Calculations on SnCdO₂ (P4mm) with PBE+D3(BJ) yield a calculated Eg (direct) of 1.133 eV.